Computed values

With r2SCAN+rVV10, we obtain for the reaction Si-H + CH3OH → Si-OCH3 + H2 of one molecule with one Si-H bond in amorphous H12Si108 (a-Si:H, 10 at.% H) (typical bond of 1.49 Å, target Si with 1 H and 3 Si neighbours, departing H with 1 Si neighbours) (remark: this method missed its lab check on reaction energies; a learned potential made the glass; some cells of the glass have a lower form) an E(reacted glass) + E(gas-phase by-product) − E(pristine glass) − E(gas-phase reactant) of -0.09 eV.
Calculations on the reaction SiH2I2* → SiH2I* + I* on Ni/Si-terminated NiSi(111) precovered with 8.6 CO per nm² (1.16 nm² cell) with r2SCAN+rVV10//rev-vdW-DF2 (remark: not checked against measurements; the surface itself rearranges; it may split as it lands; the layer rearranges into a higher form than its reference, and a lower one may exist) yield a reaction energy relative to isolated adsorbed species, without coadsorbate interactions of -0.28 eV.
Calculations on the surface reaction SiH4(a) → SiH3(a) + H(a) on the Si termination of Mo3Si(110) in the presence of 8.9 preadsorbed Si atoms per nm² (in-plane cell area 1.35 nm²) with RPBE//rev-vdW-DF2 (remark: not checked against measurements) yield a reaction energy relative to isolated adsorbed species, without coadsorbate interactions of -0.88 eV.
With RPBE//r2SCAN+rVV10, we obtain for the reaction CH3* + H* → CH4(g) (recombinative desorption) at two neighbouring top atoms (Ga-CH3 and Ga-H) on Al0.5Ga0.5N(0001) surface, elsewhere covered by H (H on three of every four top atoms, 1.02 nm² cell) (remark: not checked against measurements; one random arrangement of the alloy) a reaction energy to the separated products of 1.40 eV, a ΔEr to the adsorbed state, before desorption of 1.66 eV and a desorption energy of the gas-phase product of -0.26 eV.
With HSE06-D3(BJ)//r2SCAN+rVV10 with a ωB97M-V cluster correction, we obtain for the etch step (*O)3SiF + HF(g) → (*O)2SiF2 + *OH (HF breaking the Si-O back bond, with a neighbouring group of the surface as the proton's relay) on amorphous SiO2 with 1.4 × 10¹⁴ free OH groups/cm² (1.45 nm² slab cell, reaction at the Si with starting bonds of 1.58 Å to F and 1.63, 1.63 and 1.65 Å to O, of which the 1.63 Å one is cleaved) (remark: not checked against measurements; one patch of a glass that a learned potential made; one site of one small amorphous model; other bonds change too; the surface is metastable, as it has a lower form) a product energy minus the sum of the isolated reactant energies of -1.25 eV.
Calculations on the loss of one H atom from adsorbed CHCCCH to the Al/Ru-terminated RuAl(110) surface, leaving CHCCC* and H* with RPBE//rev-vdW-DF2 (remark: not checked against measurements) yield a reaction energy relative to isolated adsorbed species, without coadsorbate interactions of 0.26 eV.
With optB88-vdW//rev-vdW-DF2, we obtain for the reaction Hf(NH3)(Cp)* → Hf(NH2)(Cp)* + H* on Hf/N-terminated HfN(100) (remark: this method puts whole depositions too far uphill) a reaction energy relative to isolated adsorbed species, without coadsorbate interactions of -2.05 eV.
With rev-vdW-DF2, we obtain for the dissociation of adsorbed cyclo[CH(SiI3)CHCHCHCH] into adsorbed Cp and SiI3 on the Si-terminated (10-11) surface of hexagonal MoSi2 (remark: not checked against measurements; the surface itself rearranges; an adsorbate has partly split) a reaction energy relative to isolated adsorbed species, without coadsorbate interactions of -0.43 eV.
With rev-vdW-DF2 on r2SCAN+rVV10 geometries, we obtain for the reaction Si-O + HCl → Si-Cl + H-O of one molecule with one Si-O bond in amorphous SiOₓ with x = 1.5 (modelled as Si44O66) (at one 1.63 Å bond picked as typical, with the attacked Si bonded to 3 O and 1 Si, and the leaving O to 2 Si at an angle of 146° to the bond) (remark: the same calculation in r2SCAN+rVV10 missed its lab check on reaction energies; the glass is a bond-switching model; the attacked bond doesn't fully break) a ΔrE relative to the infinitely separated molecule and glass, negative if exoergic of 1.03 eV.
Calculations on the reaction SiCl3* → SiCl2* + Cl* (further dissociation; following Si2Cl6 → SiCl3* + SiCl3*; the grafted Si is bonded to one N of the surface; SiCl3 = trichlorosilyl) on bare (0001) surface of β-Si3N4 (A = 1.50 nm² per surface cell) with r2SCAN+rVV10 (remark: not checked against measurements; other bonds change too; the starting surface has a lower form) yield a reaction energy ΔE of -2.83 eV.
Calculations on the etch step *NH2 + *NH → *N + NH3(g) (NH3 forming from NH2 and a neighbouring NH; once the site has reacted with 3 HCl) on β-Mo2N (001), clean surface (surface area of 1.44 nm² per cell) with r2SCAN+rVV10 (remark: not checked against measurements; r2SCAN+rVV10's magnetism here may be an artefact; the initial surface may have a lower form; the surface is metastable, as it has a lower form) yield a reaction energy to the separated products of 1.73 eV.
Calculations on the etch step (*Si)2SiF2 + Br(g) → (*Si)SiBrF2 + *Si• (Br• breaking the Si-Si back bond; once the site has reacted with 1 F2) on Si(111) capped by a monolayer of F, one on each topmost Si (surface area of 1.15 nm² per cell) with HSE06-D3(BJ)//r2SCAN+rVV10 with a CCSD(T) cluster correction (remark: not checked against measurements; an adsorbed atom starts beneath the surface; the path was followed in a higher electronic state; without the halogen atom's spin-orbit coupling) yield a reaction energy with the separated reactants as the zero of energy of -1.53 eV.